First-principles data

Ca5P8 (C2/m), Ca vacancy, site 2a at 0 0 0, in the growth that favours it most; r2SCAN with HSE06 band edges; ΔE_f(q = -2) with the Fermi energy at the VBM 3.90 eV
MgSnAsP (I212121), Eu on Mg's site; r2SCAN+rVV10 with HSE06 band edges; trap level E_t − E_v (0/+) 0.52 eV; trap depth E_c − E_t (0/+) 1.19 eV
Rb2PdSe2 (Immm), (001)-oriented surface, top layer Rb, then PdSe2, from the bulk band edges; r2SCAN+rVV10; E_vac − E_CBM 1.21 eV
BiInS3 (Pnma), H at an interstitial site; DD-RSH-CAM; trap level E_t − E_v (0/+) 2.22 eV; trap depth E_c − E_t (0/+) 0.07 eV
SbAs2P (Pm); r2SCAN+rVV10; d_NN(As–P) 2.38 Å; nearest-neighbour spacing d(As–As) 2.51 Å; d_NN(Sb–P) 2.57 Å
BaMnBiF (P4/nmm), (100)-oriented surface, top layer BaMnBiF, then BaMnBiF, from the bulk band edges; HSE06; ionization potential (IP) 3.67 eV
HfSnSi2O7 (C2), F on O's site, site 4c at 0.14 0.19 0.26, in the growth that favours it most; r2SCAN with HSE06 band edges; defect formation energy at mid-gap 1.01 eV
BiS2 (P2_1); r2SCAN+rVV10; nearest-neighbour spacing d(S–S) 2.06 Å; d_NN(Bi–S) 2.60 Å